DFT results

hydroxylated α-Al2O3(0001), with 15.3 bridging OH per nm², band of the symmetric Hf-O stretch of OH bonded to Hf (mixed with the bend of OH bonded to Hf; antisymmetric Al-O stretch of OH bonded to two Al; one mode per cell) at the reacting site after the step O-H* + O-Hf(OH)3* → (O)2Hf(OH)2* + H2O (earlier: HfCl4 binds at O-H and loses Cl as HCl, then H2O replaces the grafted group's Cl with OH, releasing HCl (three times)), 1.4 nm² cell by r2SCAN+rVV10 (remark: the product may have lower forms) → average length of the stretching bonds 1.997 Å, Cartesian interatomic force constant along the bond 17.5 eV/Å²
substitutional zirconium at the Hf site in the 180° polarization domain wall lying on (010) in Pca2_1 HfO2, tetragonal pattern maintained, polar layers aligned, -2% biaxial strain orthogonal to the polar axis, defect charge q = 0, located at (0, 0, 0) of the non-polar parent cell, one defect per 52 Å² of wall, oxygen staying within its cation tetrahedron as the wall moves by HSE06 on r2SCAN+rVV10 geometries (remark: not checked against measurements) → energy barrier for the domain wall to step through the defect in the easier direction 0.100 eV, activation energy of the single wall step that crosses the defect, taken in the harder direction 0.125 eV, overall energy barrier for the domain wall to pass the defect, easier direction 0.162 eV, maximum cumulative energy rise as the domain wall passes the defect, harder direction 0.163 eV, E_b of the pristine domain wall (same wall area) 0.136 eV
bare silicon (100) surface with p(2×2) buckled dimers, reaction GaEt3 → GaEt2* + Et* (dissociative adsorption), lateral cell size 1.18 nm² by r2SCAN+rVV10 → zero-point energy correction to the adsorption energy before reaction 0.00 eV, zero-point energy correction to ΔE_rxn (separated reactants → product) 0.07 eV
TiCpCl3 adsorbed on Al-terminated γ-TiAl(110) precovered with 5.8 C2H5 per nm², lateral cell area: 1.37 nm² by optB88-vdW//rev-vdW-DF2 (remark: the same calculation in rev-vdW-DF2 missed its lab check on clean surfaces; the surface itself rearranges; may include a further rebuilding of the surface; it binds differently on the clean surface) → change in adsorption energy relative to the clean surface (positive = weaker binding) 0.29 eV
near-interface V_O–S defect in the m-HfO2(001)/a-SiO2 stack, at a depth of 0.2 Å in monoclinic HfO2 from interface 1 by HSE (remark: one site in one model; shallow levels aren't counted; the defect moves or rebonds away from this site; includes a wider rearrangement of the stack) → favoured charge state with the Fermi level at the valence band edge of monoclinic HfO2 2 e, q_stable (E_F at CBM of m-HfO2) 0.00 e
decomposition of *RhH(CO)4 to *RhH(CO)3 and *CO on NH-modified Rh(111) (NH coverage 6.0 nm⁻²), lateral cell area: 1.01 nm² by optB88-vdW//rev-vdW-DF2 (remark: the same calculation in rev-vdW-DF2 missed its lab check on clean surfaces' barriers; no saddle, as the path falls straight to the products) → highest energy on the proposed pathway, relative to the vapour-phase reactant -2.83 eV
the reaction Co(Me-amd)2* → Co(CH3NC(CH2)NCH3)(Me-amd)* + H* on Si-terminated CoSi2(111) precovered with 6.1 I per nm², 1.49 nm² cell, Me-amd: N,N'-dimethylacetamidinate by r2SCAN+rVV10//rev-vdW-DF2 (remark: the same calculation in rev-vdW-DF2 missed its lab check on clean surfaces' barriers; the surface itself rearranges; the search may have missed a lower arrangement of the layer; may be bound too weakly, as this method favours another spin; it binds differently on the clean surface) → difference in gas-referenced transition-state energy between the covered and clean surfaces (covered − clean) 4.49 eV
periclase (MgO), scandium-gallium pair (Sc_Mg–Ga_Mg), charge +1, spin 1/2, about C2v symmetry, nucleus: Mg with 6 O at 2.02 to 2.15 Å, 4.38 Å from the atom with the most spin, mean of 2 alike by PBEsol on HSE06 geometries (remark: this charge is never the stable one) → e²qQ/h for ²⁵Mg -4.86 MHz, Voronoi atomic spin population ρ 0.010 electrons
clean W(110) surface, N atom (in C2H5N; bonded to 2 C, and to 2 W of the surface) of the adsorbed product of the step NMe2* → MeN=CH2* + H* (earlier: NMe2 is adsorbed alone), surface concentration Γ = 0.88 nm⁻² by PBEsol ΔSCF on r2SCAN+rVV10 geometries (remark: its lab check passed, but had no case like this; the product may have lower forms) → N 1s binding energy (referenced to the Fermi level, calibrated to one measured line) 398.82 eV
one F atom replacing one O atom in amorphous In-Ga-Zn oxide (In:Ga:Zn atomic ratio 4:2:3), avg. over sites by r2SCAN + transition-state theory (remark: a learned potential made the glass; not checked against measurements; a lower hop is often missed; one hop doesn't show how mobile it is) → lg of the lowest-barrier F migration-hop rate in s⁻¹, charge +1, at 100 °C -8.6, lg of the lowest-barrier F migration-hop rate in s⁻¹, charge +1, at 250 °C -2.4, lg of the lowest-barrier F migration-hop rate in s⁻¹, charge +1, at 400 °C 1.1
the aqueous cleavage of the Ge-Se bond of GeH2(OH)-SeGeH3 (a cluster model of GeSe) by H3PO4, 3 further explicit waters, etchant at 1 mol/L, direct path with no adduct by PBE0-D3(BJ)/SMD//B3LYP-D4 (remark: this method missed its lab check; no saddle was found, so a constrained structure stands in for it) → ΔG(separated reactants → TS, 25 °C) for concerted Ge–O formation and Ge–Se cleavage 77.5 kJ/mol
initially clean RuAl(110) after adsorption of 12.0 Cl atoms per nm², A = 1.00 nm² per surface cell by r2SCAN+rVV10 (remark: a rebuilt layer, which a real surface needn't reach; r2SCAN+rVV10's magnetism here may be an artefact; this method missed its lab check on level shifts) → Φ 5.41 eV, Δφ vs. the unmodified surface 0.58 eV